Calculated properties

BaFe₂P₂O₈ [P-1], +2.4% strain applied along the [010] axis; HSEsol; magnetization M: 0.6 μB per atom
FeCoB [Ima2], under biaxial strain of +0.75% in the (001) plane; DFT (LDA); magnetization M: 0.9 μB per atom
La2FeBiO6 [R-3]; r²SCANh (remark: not the ground state); magnetization M: 0.5 μB per atom
CrTaSe₄ [Cmmm]; vdW-DF; magnetization M: 0.5 μB per atom